Relaxed structures from a DFT study of the reaction O-H* + O-Zr(C5H5)(NMe2)2* → (O)2Zr(C5H5)(NMe2)* + HNMe2 (later ligand exchange; following O-H* + ZrCp(NMe2)3 → O-Zr(C5H5)(NMe2)2* + HNMe2; the grafted Zr is bonded to two O and one OH of the surface) on hydroxylated monoclinic ZrO2(001), with 7.5 bridging OH per nm²

They can include metastable forms, forms that only their symmetry keeps from distorting, and reference structures, such as a clean host or a free molecule. Many lattices were held, and may come from another functional. Learned potentials proposed many of the starting structures, and made any amorphous part.

A slab (7 C, 25 H, 1 N, 72 O and 33 Zr atoms), relaxed in r2SCAN+rVV10 with the first 36 atoms held:
138
Lattice="10.2553 0 0 0 10.4642 0 0 0 27.5" pbc="T T F"
H 3.344 1.965 6.001
H 8.471 1.965 6.001
H 3.344 7.197 6
H 8.47 7.197 6.002
O 3.894 1.322 6.456
O 9.021 1.323 6.457
O 3.894 6.554 6.456
O 9.021 6.554 6.456
H 0.603 0.282 6.557
H 5.73 0.278 6.562
H 0.602 5.511 6.561
H 5.73 5.51 6.561
O 4.349 3.903 6.783
O 9.478 3.904 6.783
O 4.349 9.136 6.783
O 9.477 9.136 6.783
O 1.222 0.825 7.076
O 6.349 0.824 7.078
O 1.222 6.057 7.077
O 6.349 6.056 7.077
Zr 3.026 5.014 7.702
Zr 8.153 5.014 7.702
Zr 3.026 10.246 7.702
Zr 8.154 10.246 7.702
Zr 5.121 2.435 7.93
Zr 10.249 2.435 7.93
Zr 5.122 7.667 7.93
Zr 10.249 7.667 7.93
O 1.74 3.493 8.247
O 6.868 3.492 8.246
O 1.74 8.725 8.247
O 6.868 8.724 8.246
O 3.649 1.244 9.036
O 8.777 1.244 9.037
O 3.649 6.476 9.036
O 8.777 6.476 9.036
O 4.069 3.929 9.34
O 9.203 3.925 9.338
O 4.069 9.156 9.333
O 9.2 9.156 9.334
O 0.862 1.637 9.836
O 0.866 6.864 9.841
O 5.984 1.653 9.855
O 5.979 6.886 9.86
Zr 2.495 2.803 10.238
Zr 7.629 2.806 10.242
Zr 2.501 8.029 10.238
Zr 7.633 8.027 10.236
Zr 4.764 0.217 10.669
Zr 9.883 0.225 10.67
Zr 4.761 5.453 10.684
Zr 9.899 5.45 10.683
O 1.315 4.275 11.02
O 6.459 4.313 10.972
O 1.312 9.512 10.989
O 6.45 9.52 10.978
O 3.189 1.336 11.617
O 8.312 1.333 11.629
O 3.183 6.568 11.647
O 8.317 6.562 11.633
O 3.661 3.879 11.918
O 8.795 3.876 11.92
O 3.661 9.097 11.907
O 8.785 9.103 11.915
O 0.419 0.953 12.54
O 5.501 0.878 12.58
O 5.502 6.12 12.611
O 0.418 6.174 12.567
Zr 2.105 10.244 12.849
Zr 2.119 5.011 12.904
Zr 7.223 4.985 12.882
Zr 7.208 10.209 12.869
Zr 4.349 2.43 13.301
Zr 9.477 2.416 13.308
Zr 9.447 7.633 13.308
Zr 4.333 7.655 13.328
O 6.073 3.46 13.603
O 0.87 3.602 13.73
O 6.017 8.738 13.674
O 0.846 8.82 13.689
O 2.764 1.318 14.202
O 7.896 1.276 14.21
O 7.883 6.511 14.227
O 2.764 6.544 14.284
O 3.274 3.999 14.508
O 8.365 3.965 14.506
O 3.2 9.244 14.458
O 8.33 9.197 14.498
O 10.184 1.738 15.289
O 5.067 1.785 15.331
O 10.184 6.994 15.307
O 5.021 7.072 15.412
Zr 1.662 8.081 15.541
Zr 6.87 2.737 15.571
Zr 1.688 2.811 15.6
Zr 6.857 7.989 15.62
Zr 8.938 0.195 15.844
Zr 3.782 0.252 15.834
Zr 3.885 5.427 15.944
Zr 8.978 5.384 15.889
O 5.751 4.493 16.159
O 0.519 9.682 16.445
O 5.642 9.672 16.391
O 0.426 4.356 16.59
O 2.343 1.224 16.739
H 6.327 5.083 16.694
O 7.6 1.274 16.782
O 2.223 6.542 16.807
O 7.595 6.495 16.788
H 1.163 10.364 16.772
H 6.258 10.276 16.853
O 2.855 3.813 17.003
O 3.004 9.071 17
O 8.023 3.84 17.103
O 8.1 9.08 17.08
H 3.734 8.472 17.198
H 8.609 3.173 17.475
H 8.667 8.428 17.502
Zr 1.762 5.082 18.07
N 4.032 5.558 18.328
H 4.606 3.535 18.533
H 5.402 7.194 18.497
H 8.963 6.158 18.737
H 3.674 7.606 18.741
H 5.911 4.69 18.853
C 4.437 6.841 18.901
C 4.832 4.509 18.968
C 9.863 5.902 19.289
H 0.707 7.841 19.441
H 9.568 3.726 19.672
C 0.638 6.788 19.687
C 10.173 4.615 19.796
H 4.575 6.763 19.99
H 4.627 4.469 20.051
C 1.589 6.049 20.427
C 1.141 4.703 20.5
H 2.496 6.439 20.868
H 1.645 3.893 21.012

A slab (7 C, 25 H, 1 N, 72 O and 33 Zr atoms), relaxed in r2SCAN+rVV10 with the first 36 atoms held:
138
Lattice="10.2553 0 0 0 10.4642 0 0 0 27.5" pbc="T T F"
H 3.344 1.965 6.001
H 8.471 1.965 6.001
H 3.344 7.197 6
H 8.47 7.197 6.002
O 3.894 1.322 6.456
O 9.021 1.323 6.457
O 3.894 6.554 6.456
O 9.021 6.554 6.456
H 0.603 0.282 6.557
H 5.73 0.278 6.562
H 0.602 5.511 6.561
H 5.73 5.51 6.561
O 4.349 3.903 6.783
O 9.478 3.904 6.783
O 4.349 9.136 6.783
O 9.477 9.136 6.783
O 1.222 0.825 7.076
O 6.349 0.824 7.078
O 1.222 6.057 7.077
O 6.349 6.056 7.077
Zr 3.026 5.014 7.702
Zr 8.153 5.014 7.702
Zr 3.026 10.246 7.702
Zr 8.154 10.246 7.702
Zr 5.121 2.435 7.93
Zr 10.249 2.435 7.93
Zr 5.122 7.667 7.93
Zr 10.249 7.667 7.93
O 1.74 3.493 8.247
O 6.868 3.492 8.246
O 1.74 8.725 8.247
O 6.868 8.724 8.246
O 3.649 1.244 9.036
O 8.777 1.244 9.037
O 3.649 6.476 9.036
O 8.777 6.476 9.036
O 4.078 3.929 9.331
O 4.071 9.153 9.334
O 9.2 9.155 9.331
O 9.194 3.926 9.359
O 0.865 1.644 9.834
O 5.987 1.651 9.848
O 5.982 6.882 9.848
O 0.856 6.874 9.857
Zr 2.499 2.811 10.229
Zr 2.504 8.025 10.243
Zr 7.629 8.029 10.23
Zr 7.62 2.808 10.258
Zr 4.766 0.214 10.665
Zr 9.892 0.229 10.662
Zr 4.775 5.451 10.684
Zr 9.885 5.459 10.69
O 1.315 4.296 10.991
O 6.48 4.321 10.99
O 1.317 9.511 10.984
O 6.449 9.514 10.985
O 3.189 1.338 11.616
O 8.322 1.346 11.634
O 3.199 6.568 11.649
O 8.32 6.581 11.627
O 3.661 3.876 11.887
O 3.666 9.108 11.92
O 8.791 9.122 11.909
O 8.8 3.898 11.998
O 0.406 0.916 12.535
O 5.529 0.907 12.546
O 5.539 6.141 12.595
O 0.398 6.154 12.602
Zr 2.087 4.974 12.886
Zr 7.253 5.009 12.928
Zr 2.1 10.226 12.868
Zr 7.223 10.227 12.87
Zr 4.314 2.4 13.258
Zr 9.517 2.4 13.336
Zr 4.342 7.64 13.32
Zr 9.475 7.694 13.289
O 0.941 3.48 13.643
O 6.048 3.505 13.6
O 0.905 8.785 13.696
O 6.002 8.784 13.69
O 2.791 1.26 14.209
O 7.885 1.292 14.231
O 7.951 6.559 14.21
O 2.752 6.508 14.273
O 3.284 3.952 14.449
O 3.217 9.179 14.498
O 8.35 9.247 14.501
O 8.35 3.988 14.725
O 0.009 1.662 15.236
O 5.091 1.715 15.241
O 5.058 7.013 15.332
O 10.174 7.143 15.357
Zr 6.774 2.746 15.507
Zr 1.748 8.022 15.607
Zr 6.865 7.987 15.583
Zr 1.72 2.763 15.693
Zr 3.849 0.171 15.837
Zr 3.855 5.359 15.821
Zr 8.933 0.273 15.879
Zr 9.145 5.55 15.937
O 0.647 4.515 16.11
O 5.798 4.459 16.358
O 0.523 9.665 16.438
O 5.664 9.63 16.458
H 6.414 5.237 16.554
O 7.45 6.44 16.714
O 2.538 1.189 16.79
O 7.737 1.579 16.806
H 1.165 10.302 16.82
O 2.413 6.461 16.88
O 3.078 3.925 16.995
O 3 9.03 17.073
O 8.069 9.153 17.08
H 6.245 10.042 17.115
H 3.596 8.367 17.435
H 8.645 8.593 17.607
O 0.864 2.827 17.867
H 8.773 3.652 17.963
Zr 1.553 4.835 18.054
N 9.638 5.59 18.175
H 1.393 2.143 18.298
C 8.715 4.532 18.622
H 7.683 4.905 18.65
H 10.045 7.616 18.587
H 8.324 7.131 18.77
C 9.367 6.816 18.916
H 4.184 6.256 19.267
H 4.099 3.597 19.565
H 8.968 4.151 19.622
C 3.362 5.691 19.69
C 3.329 4.292 19.869
H 9.518 6.694 19.997
C 2.132 6.226 20.137
H 1.852 7.271 20.124
C 2.076 3.955 20.424
C 1.338 5.15 20.597
H 1.731 2.96 20.669
H 0.346 5.219 21.019

A slab (7 C, 25 H, 1 N, 72 O and 33 Zr atoms), relaxed in r2SCAN+rVV10 with the first 36 atoms held:
138
Lattice="10.2553 0 0 0 10.4642 0 0 0 27.5" pbc="T T F"
H 3.344 1.965 6.001
H 8.471 1.965 6.001
H 3.344 7.197 6
H 8.47 7.197 6.002
O 3.894 1.322 6.456
O 9.021 1.323 6.457
O 3.894 6.554 6.456
O 9.021 6.554 6.456
H 0.603 0.282 6.557
H 5.73 0.278 6.562
H 0.602 5.511 6.561
H 5.73 5.51 6.561
O 4.349 3.903 6.783
O 9.478 3.904 6.783
O 4.349 9.136 6.783
O 9.477 9.136 6.783
O 1.222 0.825 7.076
O 6.349 0.824 7.078
O 1.222 6.057 7.077
O 6.349 6.056 7.077
Zr 3.026 5.014 7.702
Zr 8.153 5.014 7.702
Zr 3.026 10.246 7.702
Zr 8.154 10.246 7.702
Zr 5.121 2.435 7.93
Zr 10.249 2.435 7.93
Zr 5.122 7.667 7.93
Zr 10.249 7.667 7.93
O 1.74 3.493 8.247
O 6.868 3.492 8.246
O 1.74 8.725 8.247
O 6.868 8.724 8.246
O 3.649 1.244 9.036
O 8.777 1.244 9.037
O 3.649 6.476 9.036
O 8.777 6.476 9.036
O 4.075 3.929 9.332
O 9.196 3.925 9.345
O 4.068 9.155 9.334
O 9.201 9.157 9.333
O 0.868 1.631 9.832
O 0.863 6.862 9.841
O 5.981 1.654 9.853
O 5.983 6.884 9.86
Zr 2.503 2.799 10.23
Zr 2.498 8.026 10.237
Zr 7.634 8.031 10.239
Zr 7.622 2.808 10.251
Zr 4.763 0.215 10.666
Zr 9.886 0.229 10.672
Zr 4.778 5.447 10.688
Zr 9.88 5.456 10.682
O 1.299 4.27 11.003
O 6.466 4.308 10.998
O 1.303 9.501 11.002
O 6.456 9.523 10.973
O 3.189 1.329 11.616
O 8.314 1.337 11.628
O 3.191 6.568 11.64
O 8.309 6.565 11.647
O 3.659 3.867 11.887
O 8.797 3.889 11.947
O 3.653 9.108 11.911
O 8.796 9.094 11.915
O 0.412 0.954 12.544
O 5.523 0.893 12.561
O 5.507 6.12 12.621
O 0.413 6.181 12.558
Zr 2.092 4.996 12.853
Zr 7.252 5.002 12.934
Zr 2.087 10.238 12.861
Zr 7.23 10.221 12.859
Zr 4.36 2.412 13.281
Zr 9.477 2.436 13.337
Zr 9.448 7.632 13.329
Zr 4.335 7.661 13.312
O 6.059 3.499 13.634
O 0.874 3.597 13.73
O 0.849 8.805 13.732
O 6.006 8.76 13.652
O 2.779 1.299 14.196
O 7.888 1.298 14.21
O 2.728 6.525 14.261
O 7.907 6.547 14.263
O 3.261 3.973 14.422
O 3.195 9.228 14.481
O 8.33 9.213 14.474
O 8.376 4.004 14.58
O 10.219 1.706 15.27
O 5.059 1.788 15.317
O 4.993 7.067 15.347
O 10.234 6.96 15.388
Zr 1.707 2.803 15.608
Zr 6.855 2.779 15.583
Zr 6.82 7.996 15.588
Zr 1.692 8.064 15.573
Zr 8.929 0.208 15.827
Zr 3.788 0.25 15.841
Zr 3.844 5.381 15.77
Zr 8.994 5.437 16.115
O 5.673 4.517 16.248
O 0.518 9.675 16.438
O 5.614 9.681 16.393
O 0.445 4.183 16.61
H 6.3 5.206 16.611
O 2.388 1.269 16.766
O 7.599 1.29 16.772
O 7.412 6.479 16.788
H 1.149 10.338 16.806
H 6.253 10.278 16.833
O 2.927 3.954 16.949
O 2.437 6.526 16.894
O 2.975 9.083 17.048
O 8.055 9.095 17.009
O 7.953 3.816 17.133
H 3.638 8.455 17.354
H 8.478 3.107 17.519
H 8.558 8.492 17.562
Zr 1.646 5.096 18.067
H 10.221 8.001 18.154
N 9.834 5.928 18.373
C 9.73 7.303 18.842
H 4.721 5.565 19.002
H 8.671 7.585 18.974
H 9.352 4.03 19.219
H 8.02 5.187 19.209
C 9.105 5.091 19.339
H 3.701 3.137 19.458
C 3.788 5.359 19.515
C 3.261 4.073 19.772
H 10.197 7.449 19.827
C 2.883 6.318 20.025
H 2.993 7.393 19.969
C 2.019 4.234 20.428
H 9.355 5.371 20.371
C 1.791 5.626 20.588
H 1.368 3.438 20.767
H 0.945 6.075 21.086

A slab (7 C, 25 H, 1 N, 72 O and 33 Zr atoms), relaxed in r2SCAN+rVV10 with the first 36 atoms held:
138
Lattice="10.2553 0 0 0 10.4642 0 0 0 27.5" pbc="T T F"
H 3.344 1.965 6.001
H 8.471 1.965 6.001
H 3.344 7.197 6
H 8.47 7.197 6.002
O 3.894 1.322 6.456
O 9.021 1.323 6.457
O 3.894 6.554 6.456
O 9.021 6.554 6.456
H 0.603 0.282 6.557
H 5.73 0.278 6.562
H 0.602 5.511 6.561
H 5.73 5.51 6.561
O 4.349 3.903 6.783
O 9.478 3.904 6.783
O 4.349 9.136 6.783
O 9.477 9.136 6.783
O 1.222 0.825 7.076
O 6.349 0.824 7.078
O 1.222 6.057 7.077
O 6.349 6.056 7.077
Zr 3.026 5.014 7.702
Zr 8.153 5.014 7.702
Zr 3.026 10.246 7.702
Zr 8.154 10.246 7.702
Zr 5.121 2.435 7.93
Zr 10.249 2.435 7.93
Zr 5.122 7.667 7.93
Zr 10.249 7.667 7.93
O 1.74 3.493 8.247
O 6.868 3.492 8.246
O 1.74 8.725 8.247
O 6.868 8.724 8.246
O 3.649 1.244 9.036
O 8.777 1.244 9.037
O 3.649 6.476 9.036
O 8.777 6.476 9.036
O 4.069 3.929 9.339
O 9.202 3.925 9.338
O 4.07 9.156 9.333
O 9.2 9.157 9.335
O 0.86 1.638 9.838
O 0.865 6.865 9.841
O 5.984 1.651 9.855
O 5.98 6.885 9.861
Zr 2.496 2.803 10.238
Zr 7.629 2.804 10.243
Zr 2.501 8.03 10.238
Zr 7.633 8.027 10.237
Zr 4.765 0.217 10.67
Zr 9.882 0.225 10.673
Zr 9.9 5.45 10.683
Zr 4.763 5.452 10.683
O 1.315 4.272 11.018
O 6.459 4.31 10.975
O 1.314 9.518 10.986
O 6.449 9.518 10.98
O 3.19 1.335 11.62
O 8.312 1.335 11.629
O 3.186 6.567 11.642
O 8.318 6.561 11.635
O 3.663 3.876 11.919
O 8.796 3.878 11.923
O 3.662 9.096 11.907
O 8.785 9.103 11.918
O 0.416 0.952 12.55
O 5.503 0.874 12.581
O 5.503 6.118 12.613
O 0.42 6.169 12.561
Zr 2.106 10.244 12.849
Zr 2.123 5.011 12.902
Zr 7.222 4.982 12.887
Zr 7.208 10.204 12.872
Zr 4.347 2.426 13.304
Zr 9.479 2.425 13.311
Zr 9.449 7.625 13.307
Zr 4.333 7.652 13.328
O 6.075 3.452 13.607
O 0.871 3.607 13.736
O 6.022 8.736 13.679
O 0.85 8.808 13.673
O 2.759 1.316 14.207
O 7.901 1.271 14.208
O 7.88 6.513 14.23
O 2.769 6.538 14.269
O 3.279 3.988 14.507
O 8.362 3.971 14.512
O 3.199 9.242 14.458
O 8.344 9.183 14.51
O 5.072 1.769 15.334
O 10.167 1.769 15.305
O 10.186 6.982 15.299
O 5.017 7.072 15.412
Zr 1.657 8.084 15.531
Zr 6.872 2.729 15.574
Zr 1.683 2.825 15.61
Zr 6.853 7.97 15.621
Zr 3.773 0.248 15.84
Zr 8.951 0.19 15.826
Zr 3.895 5.407 15.945
Zr 8.966 5.388 15.906
O 5.754 4.478 16.164
O 0.553 9.718 16.393
O 5.625 9.669 16.414
O 0.41 4.37 16.615
H 6.347 5.113 16.643
O 2.344 1.238 16.748
H 1.189 10.409 16.723
H 6.265 10.353 16.713
O 7.585 1.234 16.783
O 7.517 6.432 16.778
O 2.262 6.551 16.776
O 2.828 3.844 17.002
O 8.149 9.034 17.029
O 3 9.067 17.005
O 8.03 3.801 17.101
H 3.734 8.46 17.168
H 8.641 3.14 17.444
H 7.828 9.169 17.925
Zr 1.742 5.154 18.064
H 9.539 7.34 18.327
N 4.031 5.528 18.353
H 4.535 3.482 18.522
H 5.518 7.029 18.63
H 3.826 7.607 18.703
H 5.88 4.59 18.847
C 4.492 6.779 18.949
C 4.797 4.442 18.971
C 10.132 6.733 19.006
H 8.945 4.853 19.139
C 9.819 5.419 19.436
H 1.604 8.057 19.46
C 1.09 7.118 19.62
H 4.515 6.714 20.049
H 4.601 4.391 20.056
C 0.593 4.987 20.308
C 1.537 6.045 20.425
H 0.635 4.035 20.823
H 2.435 6.031 21.028
